hydroxylated α-quartz SiO2(10-10) with 7.6 vicinal silanols nm⁻², etch step (*O)2SiF2 + H2O(g) → (*O)SiF2(OH) + *OH (H2O breaking the Si-O back bond; once the site has reacted with 1 HF), 1.31 nm² slab model by r2SCAN+rVV10 (remark: not checked against measurements) → E_ads = E(surface + reactant) − E(surface) − E(reactant) -0.77 eV, ΔE (separated reactants → product) -0.47 eV
(001) facet of monoclinic HfO2 hydroxylated to 7.6 bridging OH sites per nm², band of the antisymmetric Hf-O stretch of OH bonded to two Hf (mixed with the symmetric Hf-O stretch of OH bonded to two Hf; 2 modes per cell) at the reacting site before the step O-H* + HfCl4 → O-HfCl3* + HCl, A_cell = 1.1 nm² by PBEsol → mean internuclear distance r of the bonds taking part in the stretch 2.148 Å